Simulation summary

Mn2GaGe (I4mm) / r²SCAN / shear modulus: 57 GPa / tensile modulus: 132 GPa